First-principles data

| crystal | symmetry | system | experiment | method | remark | result |
|---|---|---|---|---|---|---|
| Hf2PbBaO6 | #25 | - | - | SevenNet-l3i5 (machine-learned potential) | - | shear modulus (VRH average) 76.26 GPa; modulus of elasticity (Hill average) 194.3 GPa; Poisson's ratio ν_H in the Hill approximation 0.274; polycrystalline longitudinal elastic wave velocity v_l 5.221 km/s; transverse elastic wave velocity in the polycrystal 2.912 km/s; Debye temperature from elastic constants 393.8 K |
| Al2InSb3 | #1 | - | - | r²SCAN | - | direction-averaged hole mass m_h (harmonic mean) 0.154 m₀ |
| SnAl2Ga2O8 | #12 | ε_biax = +2% in the (001) plane | - | vdW-DF2 | doubtful | direction-averaged hole mass m_h (harmonic mean) 3.140 m₀ |
| NaCl-type AgF | - | - | - | PBEsol | - | avg. Fermi velocity v_F 2.142 10⁵ m/s |
| Cu2NiMo2Ru3 | #21 | constrained to the Ru3Co2NiCu2 lattice | - | WC | - | N(E) within ~0.2 eV of E_F 0.879 states/eV per atom |
| Fe2SrP4O14 | #2 | ε_biax = +1.5% in the (001) plane | - | rSCAN | not the ground state; doubtful | average electron effective mass 7.79 m₀ |
| Al3GaIn2N6 | #8 | - | - | PBEsol | - | calculated minimum direct band gap 1.464 eV |
| HfSi2N4 | #160 | - | - | HSE06@PBE | - | calculated minimum direct band gap 3.676 eV |
| GaAlN2 | Cm | Cm order with 50% unlike pairs | - | PBE+D3 | doubtful: it includes the strain energy of another functional's geometry | relative energy taking the Cm atomic ordering with 56% unlike-species pairs as zero 1.157 meV atom⁻¹ |
| ScTaO2Te2 | P3m1 | - | - | SevenNet-0 (machine-learned potential) | doubtful: it includes the strain energy of another functional's geometry | formation enthalpy -1.60 eV atom⁻¹ |
| CrCl3 | - | freestanding sheet | - | LDA+U | - | electron affinity χ 4.93 eV |
| NiPtPdMn | #47 | under 4 GPa | - | LDA | - | total magnetic moment per atom 1.15 μB/atom |
| MoZrN2 | #166 | - | - | PET-OMat-S (machine-learned potential) | - | elastic modulus C44 185.6 GPa; Poisson's ratio ν_H in the Hill approximation 0.381; polycrystalline longitudinal elastic wave velocity v_l 6.902 km/s; transverse elastic wave velocity in the polycrystal 3.030 km/s; Debye temperature from elastic constants 457.6 K |
| RhCuO2 | #166 | under 6 GPa | - | LDA | - | N(E) within ~0.2 eV of E_F 0.946 states/eV per atom |
| Ru2CrTaN4 | #156 | - | - | AM05 | doubtful: differences from other cells or methods may come from unequal k-meshes, smearings or other settings | total magnetic moment per atom 0.17 μB/atom |
| WIrO4 | #65 | under 5 GPa | - | MACE-MPA-0 (machine-learned potential) | doubtful: it relaxed to a cell whose proportions differ from the given one's by over 8% | mean atomic volume 11.4 A^3/atom |
| Ni2MgO3 | #164 | ε_biax = -3% in the (0001) plane | - | PBEsol | without LO-TO splitting | ω_max(Γ) 560 cm⁻¹ |
| InSc2Y3N6 | #10 | - | - | PBEsol | - | minimum first-shell distance around Sc 2.295 Å; maximum first-shell Sc–neighbour separation r_max 2.363 Å |
| In2PAs | #115 | ε_biax = -3% in the (001) plane | - | GFN1-xTB (tight binding) | - | mean atomic volume 26.6 A^3/atom |
| Lu2Ge2O5 | #164 | under 1.5 GPa | - | r²SCAN | - | mean atomic volume 13.9 A^3/atom |
| wurtzite InN | - | +3% biaxial strain in (10-10), no Poisson relaxation | - | SevenNet-l3i5+D3(BJ) (machine-learned potential) | - | strain energy 25.03 meV atom⁻¹; ⟨σ_∥⟩ (tension positive) 8.012 GPa |
| RhSi | #14 | uniaxial ε_[001] = -3.6%, ε_⊥ = 0 | - | PBE | - | ⟨d_NN⟩ 2.395 Å; minimum first-shell distance around Si 2.395 Å; maximum first-shell Si–neighbour separation r_max 2.819 Å |
| ZnHgSeTe | #160 | - | - | Stillinger-Weber (force field) | - | shear modulus (VRH average) 19.12 GPa; modulus of elasticity (Hill average) 51.44 GPa; elastic modulus C11 77.15 GPa; elastic modulus C12 41.49 GPa; elastic modulus C13 42.46 GPa; elastic modulus C33 94.36 GPa |
| AlPO4 | #82 | ε_biax = -1.5% in the (001) plane | unstrained AlPO4 (phase not stated): optical gap 8.1 eV | LDA | - | calculated band gap E_g 5.98 eV |